Within r2SCAN+rVV10, KCdSb (space group P4/nmm) is found to have an average vibrational frequency of the potassium atoms of 110 cm⁻¹, an average vibrational frequency of the cadmium atoms of 84 cm⁻¹ and an average vibrational frequency of the antimony atoms of 95 cm⁻¹. Within DFT (r2SCAN), orthorhombic HoAsSe (space group Pnma) (temperature: 300 K) (remark: metallic, and in good metals electrons carry most of the heat; the lattice part leaves out scattering by electrons, so may be too high) is found to have an a-axis lattice thermal conductivity of a single 100 nm grain of 1.8 W/(m K), an intragrain lattice thermal conductivity along b for a grain size of 100 nm of 6.3 W/(m K) and a lattice contribution to the thermal conductivity along c within one grain of size 100 nm of 5.4 W/(m K). Within DFT (r2SCAN), TaO2 (space group I41/a) is found to have a cohesive energy including spin-orbit coupling of 7.24 eV atom⁻¹. danburite (CaSi2B2O8) was studied in DFT (r2SCAN), where its root-mean-square displacement of Ca along one axis at 0 K equals 0.049 Å, its root-mean-square displacement of Si along one axis at 0 K equals 0.039 Å, its root-mean-square displacement of B along one axis at 0 K equals 0.050 Å and its root-mean-square displacement of O along one axis at 0 K equals 0.054 Å.